Task: estimate the r2SCAN result for SnHfGe2 in R3m.
Answer: density ρ 6.430 g/cm³, average nearest-neighbor distance ⟨dNN⟩ 2.643 Å, lattice parameter a 4.305 Å, cell parameter along the c axis 21.36 Å and mean distance d_avg of the 4 nearest atoms from the Hf site 2.636 Å